RPBE run on MgNi8Zn11Ge4(001) slab in Imm2 (remark: on the Ni2Zn side of (001), C next to Ni, O to Mg and Ni) finished: transition-state energy for splitting CO2 in RPBE = 0.46 eV